Relaxed structures from a DFT study of an ordered monolayer of the aminosilane C10H17NSi (O-H* + R-SiMe2(NMe2) → O-SiMe2R* + HNMe2, R = phenyl) on 4H-SiC(0001), with one OH on each top Si atom

They can include metastable forms, forms that only their symmetry keeps from distorting, and reference structures, such as a clean host or a free molecule. Many lattices were held, and may come from another functional. Learned potentials proposed many of the starting structures, and made any amorphous part.

A slab (32 C, 22 H, 6 O and 25 Si atoms), relaxed in rev-vdW-DF2 with the first 18 atoms held:
85
Lattice="-5.3259 6.1498 0 -5.3259 -3.0749 0 0 0 36" pbc="T T F"
H -2.663 -1.537 1
H -5.326 0 1
H 0 0 1
H -7.989 1.538 1
H -2.663 1.538 1
H -5.326 3.075 1
C -2.663 -1.538 2.098
C -5.326 0 2.098
C 0 0 2.098
C -7.989 1.537 2.098
C -2.663 1.537 2.098
C -5.326 3.075 2.098
Si -4.438 -1.538 2.729
Si -7.101 0 2.729
Si -1.775 0 2.729
Si -4.438 1.537 2.729
Si -7.101 3.075 2.729
Si -4.438 4.612 2.729
C -4.437 -1.54 4.627
C -7.101 0 4.624
C -1.775 -0.002 4.626
C -4.438 1.537 4.627
C -7.101 3.077 4.622
C -4.438 4.612 4.623
Si -5.326 -0.003 5.259
Si -7.989 1.542 5.254
Si -2.661 1.536 5.258
Si -5.327 3.077 5.257
Si -7.988 4.611 5.265
Si -5.326 6.147 5.262
C -5.327 -0.007 7.15
C -7.989 1.546 7.141
C -2.659 1.537 7.148
C -5.327 3.077 7.148
C -7.988 4.61 7.163
C -5.326 6.144 7.154
Si -6.209 -1.549 7.798
Si -3.551 0.002 7.788
Si -6.215 1.534 7.775
Si -8.884 3.074 7.805
Si -3.545 3.082 7.768
Si -6.211 4.614 7.807
C -6.202 -1.558 9.704
C -3.546 0.009 9.685
C -6.209 1.529 9.668
C -8.886 3.077 9.713
C -3.536 3.091 9.651
C -6.206 4.607 9.724
Si -2.659 -1.531 10.314
Si -5.316 -0.008 10.287
Si -7.972 1.544 10.292
Si -2.653 1.556 10.278
Si -5.298 3.055 10.259
Si -5.324 6.139 10.398
O -2.584 1.673 11.933
O -5.092 2.952 11.91
O -2.627 -1.479 11.97
O -5.24 -0.051 11.959
O -7.798 1.547 11.958
O -10.611 3.047 12.053
H -3.456 -1.103 12.339
H -6.126 -0.248 12.343
H -3.44 1.984 12.312
H -5.871 2.622 12.406
H -8.624 1.446 12.476
Si -0.155 0.01 13.715
H -2.692 0.135 13.911
H -6.869 3.468 13.956
H -4.607 -0.793 14.233
C -1.809 0.544 14.4
H -1.889 1.641 14.37
H -8.596 4.19 14.385
C -4.345 -1.818 14.537
C -5.942 3.405 14.535
C -5.052 4.496 14.521
H -6.339 1.383 15.182
C -5.649 2.229 15.226
H -8.491 2.124 15.322
C -3.871 4.367 15.274
H -1.817 0.236 15.462
H -4.538 -1.891 15.623
C -4.464 2.124 15.959
C -3.58 3.201 15.989
H -4.229 1.201 16.494
H -7.979 0.057 16.565
